Calculated properties

S at the Σ3 symmetric tilt boundary with (112) boundary plane and [1-10] tilt axis in fcc Rh, solute swapped for a Rh atom 1.4 Å from the plane of the boundary, one per 0.71 nm² of boundary area by r²SCAN (remark: this method missed its lab check) → segregation energy relative to a substitutional site in bulk Rh (negative = favorable segregation) -0.58 eV